{"formula": "(2×1)-reconstructed Si(100) surface with each dimer atom capped by one H", "case": "C atom (in C11H21O2; bonded to H and 2 C) of reacted 2,2,6,6-tetramethyl-3,5-heptanedione (enol) (turned into C11H21O2 (with H from the slab, on Si)), areal coverage of 0.42 per square nanometer", "xc": "PBEsol ΔSCF on r²SCAN+rVV10 geometries", "remark": "its lab check passed, but had no case like this; other products may be lower", "C 1s binding energy (referenced to the vacuum level of the adsorbate-free surface, calibrated to one measured line) [eV]": 288.48}
{"formula": "fluorine incorporated in place of oxygen in a low-density amorphous InGaZnO₄ network (mass density 5.53 g/cm³)", "case": "O site originally coordinated by two Ga (1.81, 1.90 Å) and one In (2.14 Å), Fermi level at the CBM, referenced to ½F₂ and ½O₂", "xc": "DD-PBE0", "remark": "a learned potential made the glass; not checked against measurements; one site in one model; includes a lasting rearrangement of the glass", "formation energy in charge state -1 [eV]": 0.07}
{"formula": "baddeleyite-type HfO₂", "case": "C_O-Hᵢ associate, O site surrounded by 4 Hf atoms averaging 2.20 Å away, m_tot(q = 0) = 1 μB, m_tot(q = -1) = 0 μB, q = 0 not in its ground-state configuration", "xc": "r²SCAN + one-dimensional multiphonon theory with HSE06 coupling", "remark": "one charge is never the lowest (negative U); the host also self-traps holes; from an extrapolated curve; other routes probably dominate; such values missed their lab check badly, and real capture can be far faster", "direct nonradiative multiphonon hole capture cross section at room temperature, initial charge state -1 [cm²]": 1.8e-16}
{"formula": "ordered Hf₀.₅Zr₀.₅O₂", "sg": "#7", "case": "Va_O-Va_O associate, polar orthorhombic phase, Hf and Zr in alternate (001) planes, charge +2, on the O site with 2 Hf at 2.04 to 2.13 Å and 1 Zr at 2.17 Å and the O site with 2 Hf at 2.12 to 2.24 Å and 2 Zr at 2.15 to 2.26 Å, atom: Hf with 6 O at 2.05 to 2.72 Å, 1.9 Å from the defect", "xc": "r2SCAN", "remark": "the vacancy's electrons may be shared out unevenly", "Hf Bader charge q (ground state) [e]": 2.22, "change in Hf Bader charge relative to the perfect crystal [e]": -0.44}
{"formula": "amorphous SiO₂ surface with an OH density of 4.1 nm⁻²", "case": "reaction [C4H9O3P]H* + Hf(OtBu)4 → [C4H9O3P]Hf(OtBu)3* + tBuOH (Hf(OtBu)4 = tetrakis(tert-butoxo)hafnium) at a full inhibitor layer of butylphosphonic acid (bound by BuPO3H2 + OH* → PC4H10O3* + H2O; 3.4 per nm²), 1.45 nm² supercell, gas pressure 10 Pa", "xc": "transition-state theory on optB88-vdW//r²SCAN+rVV10", "remark": "not checked against measurements; crowded by its periodic images; from a constrained structure, not a true saddle; one patch of a glass that a learned potential made; the slab has a lower form; the top may be a constrained point on the way into the layer; with estimated vibrations", "activation energy of the reaction from the adsorbed state, from the local Arrhenius slope at 250 °C [eV]": 0.48, "decadic logarithm of the rate coefficient in s⁻¹ for reaction out of the adsorbed state at 250 °C": 4.1}
{"formula": "1T-PtS₂ (monolayer, free-standing), defect: Ti adatom", "xc": "r²SCAN+rVV10 + spin-orbit coupling", "remark": "one charge is never the lowest in HSE06 (negative U); such values missed their lab check", "(+/2+) defect level above the top of the valence band [eV]": -0.37, "(+/2+) defect level below the bottom of the conduction band [eV]": 2.39, "ε(+2/+1) vs. vacuum [eV]": -6.97}
{"formula": "zincblende InP", "sg": "#216", "case": "O_P-P_In associate, ground-state structure at each charge state q", "xc": "HSE06", "remark": "an unsure charge correction", "∂(ε(+3/+1) − E_VBM)/∂P [meV/GPa]": -95, "rate of change with pressure of E_C − E_T for the (+3/+1) level [meV/GPa]": 184}
{"formula": "amorphous In-Ga mixed oxide with a molar In-to-Ga ratio of 3:1", "case": "O atom (bonded to 4 In at 2.16 to 2.30 Å), pristine, quenched model 3", "xc": "LAK on r²SCAN geometries", "remark": "such values missed their lab check; a learned potential made the glass", "¹⁷O QCC (C_Q) [MHz]": 1.48}
{"formula": "C substituting for one Ru atom in the outermost plane of stepped Ru(10-15)", "case": "carbon relaxes away from the ideal site", "xc": "rev-vdW-DF2", "height h of C above the top atoms of the bare surface [Å]": -0.75, "deviation of the carbon atom from the regular lattice position [Å]": 0.81, "minimum C–Ru interatomic distance [Å]": 1.98, "C Bader charge [e]": -0.66, "largest atomic displacement in the host lattice [Å]": 0.08}
{"formula": "Mo(CH2CHCH2)Cp(CO) adsorbed on Mo(110)", "xc": "rev-vdW-DF2", "remark": "some starts fell apart, so it may be short-lived", "shortest bond from adsorbate Mo to surface Mo [Å]": 2.68, "nearest surface Mo distance from adsorbate C [Å]": 2.20, "nearest surface Mo distance from adsorbate H [Å]": 2.12, "nearest surface Mo distance from adsorbate O [Å]": 2.15, "maximum C–C bond distance in the adsorbate [Å]": 1.50, "longest intra-adsorbate Mo-C bond length [Å]": 2.41}
{"formula": "interstitial B at the coincidence interface of tetragonal MoSi2(110) with Ta-terminated WC-type TaN(0001)", "case": "one solute atom per 0.71 nm², matched at 4:9 surface cells, rotated by 0.1°, TaN strained by 2.8% and 2.5%", "xc": "PBEsol", "remark": "not checked against measurements; an idealized interface, with no sites tried inside the TaN", "segregation energy of the most favorable segregation site, with respect to an interstitial site in bulk MoSi₂ (negative for binding) [eV]": -2.13}